Task: estimate the r2SCAN result for cubic Sr4Cu6F19 in I23.
Answer: volume 12.7 A^3/atom

Task: estimate the r2SCAN result for ScHf in P-6m2.
Answer: ratio of absorption cross-section to particle volume for a small sphere suspended in water at wavelengths of 400 to 700 nm 13 μm²/μm³ and ratio of absorption cross-section to particle volume for a small sphere suspended in water at wavelengths of 700 to 1350 nm 5.8 μm²/μm³

Task: estimate the r2SCAN result for hexagonal Sc10Ga3Te3 in P-62m.
Answer: EFG Vzz (Ga) 5.79 ×10²¹ V/m², gallium electric field gradient (EFG) asymmetry parameter 0.39, Ga quadrupolar coupling magnitude 23.9 MHz, highest NQR transition frequency for Ga 12.3 MHz, EFG Vzz (Te) 5.44 ×10²¹ V/m² and tellurium electric field gradient (EFG) asymmetry parameter 0.49

Task: estimate the r2SCAN result for CaPtH3 in C2/c.
Answer: volume 11.3 A^3/atom

Q: What does r2SCAN shifted to the HSE06 gap give for Gd3CuO6 in P-1?
A: The principal refractive index at 589 nm (39° from a) is 2.08, the 589 nm refractive index for polarization 32° off the c-axis is 2.49 and the refractive index n at 20° from [010] (λ = 589 nm) is 2.67.

Q: What does r2SCAN + spin-orbit coupling give for monoclinic NaIn2PaBr8 in P2/m?
A: The VB spin splitting is 0.00 meV, the valence-band spin-splitting constant is 0.00 eV Å, the conduction-band spin splitting is 0.00 meV and the CB spin-splitting coefficient α is 0.00 eV Å.

Task: estimate the r2SCAN+rVV10 result for monoclinic C12H12N4S2 in P21/c.
Answer: valence-band separation Ev1 − Ev2 0.00 eV

Task: estimate the r2SCAN+U result for triclinic Na6Co(SO4)4·4H2O in P-1.
Answer: EFG Vzz (Co) 10.6 ×10²¹ V/m², cobalt electric field gradient (EFG) asymmetry parameter 0.83, Co quadrupolar coupling magnitude 108 MHz and highest NQR transition frequency for Co 21.3 MHz